[rev-vdW-DF2] CH3C(CH3)NH on the mixed hafnium/nitrogen-terminated HfN (100) surface: shortest bond from adsorbate C to surface Hf = 2.40 Å, shortest bond from adsorbate N to surface Hf = 2.05 Å, C-C bond length within the adsorbate = 1.53 Å, C-N bond length within the adsorbate = 1.48 Å